Computed values

crystal	space group	method	calculated smallest direct gap [eV]
barium aluminum niobate (Ba2AlNbO6)	Fm-3m	WC	3.060